Computed values

1. Y2TiRh5B2 in P4/mbm, tetragonal: DFT (r2SCAN) B 2p orbital occupancy per atom 2.4, B 2p-band center vs. E_F (occupied states) -4.29 eV
2. Ce2Hf2O7 in Fd-3m: r2SCAN+U O 2p orbital occupancy per atom 4.9, mean energy of the filled oxygen 2p states measured from the valence band edge -4.32 eV
3. MnCu3 in I4/mmm, tetragonal: DFT (r2SCAN) Mn 3d orbital occupancy per atom 5.6, Mn 3d-band center vs. E_F (occupied states) -3.33 eV, Cu 3d orbital occupancy per atom 9.8, Cu 3d-band center vs. E_F (occupied states) -3.29 eV
4. FeH3C4PO4 in Cc, monoclinic: r2SCAN+rVV10 Fe 3d orbital occupancy per atom 6.9, mean energy of the filled iron 3d states measured from the valence band edge -2.01 eV, H 1s orbital occupancy per atom 0.8, mean energy of the filled hydrogen 1s states measured from the valence band edge -4.86 eV, C 2p orbital occupancy per atom 2.2, mean energy of the filled carbon 2p states measured from the valence band edge -5.74 eV
5. Cu3GaGe in Pmmn, orthorhombic: DFT (r2SCAN) Ge 4s orbital occupancy per atom 1.6, Ge 4s-band center vs. E_F (occupied states) -8.62 eV, Ge 4p orbital occupancy per atom 3.0, Ge 4p-band center vs. E_F (occupied states) -3.70 eV
6. BaLaAuTe3 in P21/m: r2SCAN+rVV10 Ba 5p orbital occupancy per atom 6.0, mean energy of the filled barium 5p states measured from the valence band edge -13.55 eV, La 5d orbital occupancy per atom 1.9, La 4f orbital occupancy per atom 0.2, mean energy of the filled lanthanum 4f states measured from the valence band edge -1.46 eV, Au 5d orbital occupancy per atom 9.8
7. Ba4BiTe3 in Pm-3m, cubic: r2SCAN+rVV10 Te 5s orbital occupancy per atom 1.9, Te 5s-band center vs. E_F (occupied states) -9.72 eV, Te 5p orbital occupancy per atom 5.4, Te 5p-band center vs. E_F (occupied states) -1.39 eV
8. Sr2NbN3 in C2/c, monoclinic: DFT (r2SCAN) Nb 4d orbital occupancy per atom 3.0, mean energy of the filled niobium 4d states measured from the valence band edge -2.99 eV, N 2p orbital occupancy per atom 4.4, mean energy of the filled nitrogen 2p states measured from the valence band edge -1.99 eV
9. CaCoF6 in R-3, rhombohedral: r2SCAN+U Co 3d orbital occupancy per atom 6.6, mean energy of the filled cobalt 3d states measured from the valence band edge -3.46 eV, F 2p orbital occupancy per atom 5.6, mean energy of the filled fluorine 2p states measured from the valence band edge -2.01 eV
10. CaLa2MoO6 in P21/c: r2SCAN+U La 5d orbital occupancy per atom 1.2, mean energy of the filled lanthanum 5d states measured from the valence band edge -3.79 eV, La 4f orbital occupancy per atom 0.2, mean energy of the filled lanthanum 4f states measured from the valence band edge -2.89 eV, Mo 4d orbital occupancy per atom 3.7, mean energy of the filled molybdenum 4d states measured from the valence band edge -3.71 eV
11. KAg2YCl6 in R3: r2SCAN+rVV10 K 3p orbital occupancy per atom 6.0, mean energy of the filled potassium 3p states measured from the valence band edge -12.50 eV, Ag 4d orbital occupancy per atom 9.9, mean energy of the filled silver 4d states measured from the valence band edge -1.90 eV, Y 4d orbital occupancy per atom 1.6, Cl 3p orbital occupancy per atom 5.6
12. K2AgAsO4 in I-4, tetragonal: DFT (r2SCAN) As 4p orbital occupancy per atom 1.2, mean energy of the filled arsenic 4p states measured from the valence band edge -5.19 eV, O 2p orbital occupancy per atom 5.1, mean energy of the filled oxygen 2p states measured from the valence band edge -2.96 eV
13. Tl2TcCl4F2 in C2/m, monoclinic: r2SCAN+rVV10 Cl 3p orbital occupancy per atom 5.3, mean energy of the filled chlorine 3p states measured from the valence band edge -2.48 eV, F 2p orbital occupancy per atom 5.6, mean energy of the filled fluorine 2p states measured from the valence band edge -3.85 eV
14. Zr4CoCuP2 in Pm, monoclinic: DFT (r2SCAN) P 3p orbital occupancy per atom 3.8, P 3p-band center vs. E_F (occupied states) -4.27 eV
15. Hf4Ta2Ga3C3 in C2/c, monoclinic: DFT (r2SCAN) Ga 4p orbital occupancy per atom 2.2, Ga 4p-band center vs. E_F (occupied states) -2.74 eV, C 2p orbital occupancy per atom 3.3, C 2p-band center vs. E_F (occupied states) -4.15 eV
16. Sc2Pd2Bi in P4/mbm, tetragonal: DFT (r2SCAN) Bi 6p orbital occupancy per atom 3.6, Bi 6p-band center vs. E_F (occupied states) -3.47 eV
17. Mg3IrGa in Pmmn, orthorhombic: DFT (r2SCAN) Ir 5d orbital occupancy per atom 8.6, Ir 5d-band center vs. E_F (occupied states) -2.59 eV, Ga 4s orbital occupancy per atom 1.5, Ga 4s-band center vs. E_F (occupied states) -6.95 eV, Ga 4p orbital occupancy per atom 3.4, Ga 4p-band center vs. E_F (occupied states) -2.77 eV
18. C4H8F4MoN2O4Zn in P3_121, trigonal: r2SCAN+rVV10 N 2p orbital occupancy per atom 3.6, mean energy of the filled nitrogen 2p states measured from the valence band edge -4.47 eV, H 1s orbital occupancy per atom 0.5, mean energy of the filled hydrogen 1s states measured from the valence band edge -6.32 eV, Zn 3d orbital occupancy per atom 10, mean energy of the filled zinc 3d states measured from the valence band edge -3.77 eV
19. La6PdAg5 in Cmmm, orthorhombic: DFT (r2SCAN) La 5d orbital occupancy per atom 2.2, La 5d-band center vs. E_F (occupied states) -1.77 eV, La 4f orbital occupancy per atom 0.2, La 4f-band center vs. E_F (occupied states) -1.58 eV, Pd 4d orbital occupancy per atom 9.2, Pd 4d-band center vs. E_F (occupied states) -3.22 eV
20. HfMn2B2 in I4/mmm, tetragonal: DFT (r2SCAN) Hf 5d orbital occupancy per atom 3.0, Hf 5d-band center vs. E_F (occupied states) -3.68 eV, Mn 3d orbital occupancy per atom 5.7, Mn 3d-band center vs. E_F (occupied states) -3.18 eV, B 2p orbital occupancy per atom 2.8, B 2p-band center vs. E_F (occupied states) -4.12 eV
21. Cs2K3AuP2 in P6_3/mmc, hexagonal: r2SCAN+rVV10 P 3p orbital occupancy per atom 4.6, mean energy of the filled phosphorus 3p states measured from the valence band edge -1.22 eV
22. RbAgHg2Br6 in C2/c, monoclinic: r2SCAN+rVV10 Br 4p orbital occupancy per atom 5.6, mean energy of the filled bromine 4p states measured from the valence band edge -1.84 eV
23. La3BiTe6 in Cmc2_1, orthorhombic: r2SCAN+rVV10 Te 5s orbital occupancy per atom 1.7, mean energy of the filled tellurium 5s states measured from the valence band edge -10.28 eV, Te 5p orbital occupancy per atom 4.5, mean energy of the filled tellurium 5p states measured from the valence band edge -1.88 eV
24. CaAg2NpCl8 in P2/m, monoclinic: r2SCAN+rVV10 Ag 4d orbital occupancy per atom 9.9, mean energy of the filled silver 4d states measured from the valence band edge -1.84 eV, Np 6d orbital occupancy per atom 2.1, Np 5f orbital occupancy per atom 3.9, mean energy of the filled neptunium 5f states measured from the valence band edge -1.37 eV, Cl 3p orbital occupancy per atom 5.5